First-principles data

DFT-LDA gives Al3Pt (P21/m) an electronic density of states near the Fermi level (within about 0.2 eV) of 0.302 states/eV per atom. HISS gives AuInNi2Sn2 (P-4m2) (fixed Cu2InAuSn2 cell) an electronic density of states near the Fermi level (within about 0.2 eV) of 0.398 states/eV per atom. GGA-PBEsol gives CoGaIr2 (P4/mmm) (remark: not the ground state) an electronic density of states near the Fermi level (within about 0.2 eV) of 1.305 states/eV per atom, an average Fermi velocity of 2.349 10⁵ m/s, a spin polarization near EF of -38.51 %, an elastic tensor component C11 of 436.1 GPa, an elastic tensor component C12 of 107.0 GPa and an elastic tensor component C13 of 216.6 GPa. HSE predicts that Au2CuInSn2 (R3m) (fixed AgInAu2Sn2 cell) has an electronic density of states near the Fermi level (within about 0.2 eV) of 0.288 states/eV per atom. vdW-DF2 predicts that AlRuZr (Cmcm) has an electronic density of states near the Fermi level (within about 0.2 eV) of 0.598 states/eV per atom. GGA-PBEsol gives MnTa2 (I4/mmm) an electronic density of states near the Fermi level (within about 0.2 eV) of 0.397 states/eV per atom, an average Fermi velocity of 6.125 10⁵ m/s, a GH of 102.0 GPa, a Young's modulus (Voigt–Reuss–Hill average) of 268.0 GPa, an elastic tensor component C11 of 422.8 GPa and an elastic tensor component C12 of 135.3 GPa. GGA-PBEsol predicts that Al3AsInN3 (Pm) (under 8 GPa) has an electronic density of states near the Fermi level (within about 0.2 eV) of 0.070 states/eV per atom. HSE predicts that AgBaGaZn2 (Imm2) has an electronic density of states near the Fermi level (within about 0.2 eV) of 0.364 states/eV per atom, a GH of 18.51 GPa, a Young's modulus (Voigt–Reuss–Hill average) of 48.94 GPa, a Poisson's ratio (Voigt–Reuss–Hill average) of 0.322, a polycrystalline longitudinal sound velocity of 3.331 km/s and an aggregate shear-wave velocity VS of 1.708 km/s.